Calculated properties

Formula, Symmetry, Case, Theory, Remark, Electron work function [eV]
tetragonal ZrFePdSi2 (100) surface, I-4m2, film thickness 5.8 Å, PBE, doubtful, 4.39
hexagonal SrPtAs (11-20) surface, P6_3/mmc, film thickness 4.2 Å, RPBE, -, 3.24